Compound	Space group	System	Method	Remark	Result
free-standing fluorite-type CeO2 (Fm-3m) nanosheet with (100) faces and 6 cation layers	-	with 1 H2O taken up on each face per 29 Å² cell	r2SCAN+rVV10	not checked against measurements	mean bond length of O bound to 2 cations (at the surface) 2.11 Å; mean Bader charge of O bound to 2 cations (at the surface) -1.05 e; mean bond length of O bound to 4 cations (at the surface) 2.41 Å; mean Bader charge of O bound to 4 cations (at the surface) -1.21 e; mean bond length of OH bound to 2 cations (at the surface) 2.39 Å; mean Bader charge of OH bound to 2 cations (at the surface) -0.65 e
nickel monoaluminide	Pm-3m	H trapped at a vacancy of Ni, H next to 1 Ni	r2SCAN+rVV10 on rescaled r2SCAN geometries	not checked against measurements	binding energy of interstitial H to the vacancy (positive if they attract, without zero-point energy) 0.39 eV; binding energy of interstitial H to the vacancy (positive if they attract, with zero-point energy from r2SCAN) 0.39 eV
fluorinated bixbyite In2O3(111), with 3.4 F per nm²	-	ligand transfer F* + HCl → Cl* + HF, which hands Cl to a top In atom (originally bonded to 3 O and 3 F), 1.78 nm² cell	RPBE//r2SCAN+rVV10	r2SCAN+rVV10 missed its lab check on barriers; a barrierless path may exist	activation barrier (from the adsorbed state) 0.57 eV; transition-state energy (relative to the separated reactants) 0.67 eV; reverse barrier (from the adsorbed products) 1.37 eV; overall barrier (largest rise from any state to a later one, desorption included) 0.67 eV
N-containing SiO2 on Si(110)	-	Si dangling bond (backed by three Si, a centre of the Pb family) near the interface, 0.8 Å into the Si from interface 1	TASK	one site in one model; one charge is only metastable; the same calculation in HSE06 failed its lab check	transition level above valence band of Si (+1/0) -0.22 eV
gas-phase proton-transfer reaction TaI5 + HCl → TaClI4 + HI	-	-	PBE0-D3(BJ)//ωB97X-D3(BJ)	the same calculation in ωB97M-V missed its lab check on transition metals' reaction enthalpies	reaction enthalpy at 298 K -11.7 kJ/mol
one V atom on free-standing monolayer 1H-WS2 with one W vacancy	-	where it lands, in a periodic sheet of 80 atoms	HSE06+rVV10 on r2SCAN+rVV10 geometries	-	highest filled level relative to the vacuum (on the atom's side) -5.40 eV; lowest empty level relative to the vacuum (on the atom's side) -4.83 eV
SiHF3 adsorbate on Ir(111)	-	-	detailed balance with unit sticking on rev-vdW-DF2	this method missed its lab check on binding energies	log10 of the desorption rate constant in s⁻¹ (200 °C) 13.3; log10 of the desorption rate constant in s⁻¹ (300 °C) 13.5; log10 of the desorption rate constant in s⁻¹ (400 °C) 13.6
P42/nmc tetragonal HfO2 containing 6.25% aluminum and 6.25% tantalum on the metal sites	-	stress-free, one quasi-random Hf28Al2Ta2O64 cell	r2SCAN+rVV10	not checked against measurements; the tetragonal cell is distorted, and is tetragonal only on average	shortest edge of the pseudocubic cell 5.026 Å; middle edge of the pseudocubic cell 5.063 Å; longest edge of the pseudocubic cell 5.221 Å
SiH2Br2(a) → SiHBr2(a) + H(a) on the Si-terminated (110) face of Mo3Si	-	-	r2SCAN+rVV10//rev-vdW-DF2	the same calculation in rev-vdW-DF2 missed its lab check; it probably has a faster way to split; the top lies below the separated reactants or products	activation barrier from the adsorbed reactant 0.17 eV; energy of the transition state relative to the gas-phase reactant -1.61 eV
transition state of the gas-phase reaction Si(CH3)2(N(CH3)2)2 + SiF(OSiH3)3 → SiF(CH3)2(N(CH3)2) + Si(OSiH3)3(N(CH3)2)	-	singlet path; second reactant: a molecular model of a fluoride; surface modeled: silica	ωB97X-D3(BJ)	-	magnitude of the imaginary frequency 119 cm-1; total Hirshfeld charge on the first reactant's atoms 0.14 e
interstitial H in amorphous In-Ga-Zn oxide (In:Ga:Zn = 1:2:1)	-	171-atom sample no. 5	r2SCAN + transition-state theory	a learned potential made the glass; the activation energy is too high, to judge by measurements	log10 of the defect's diffusivity in cm²/s (at 100 °C, Fermi level at the conduction band minimum, with trapping at charge -1) -16.0; log10 of the defect's diffusivity in cm²/s (at 200 °C, Fermi level at the conduction band minimum, with trapping at charge -1) -13.0; log10 of the defect's diffusivity in cm²/s (at 300 °C, Fermi level at the conduction band minimum, with trapping at charge -1) -11.0; log10 of the defect's diffusivity in cm²/s (at 400 °C, Fermi level at the conduction band minimum, with trapping at charge -1) -9.7
reaction Ru(acac)2* → Ru(CH3C(O)CC(CH3)O)(acac)* + H* on Ru/Si-terminated CsCl-type RuSi(110)	-	acac: acetylacetonate	optB88-vdW//rev-vdW-DF2	this method puts whole depositions too far uphill	reaction energy (each species adsorbed separately) 0.23 eV